Q: What does PBEsol on rescaled r²SCAN geometries give for the bound O–vacancy pair, with the vacancy on the Ta site, in TaN (tantalum nitride) in P-62m, no. 189 (the lowest of the inequivalent Ta sites) (remark: not checked against measurements)?
A: The log10 of the vacancies per host atom needed to trap half of the O (100 °C) is -4.4, the log10 of the vacancies per host atom needed to trap half of the O (400 °C) is -2.8 and the log10 of the vacancies per host atom needed to trap half of the O (800 °C) is -2.1.